Computed values

DFT (r2SCAN) predicts that the (0001) surface plane of rhombohedral barium manganate(V) (Ba3Mn2O8) (R-3m, No. 166) has a VBM depth below vacuum of 3.01 eV.
DFT (r2SCAN) predicts that the (010) surface plane of monoclinic AgZnInTe3 (Cm, No. 8) has a VBM depth below vacuum of 5.31 eV.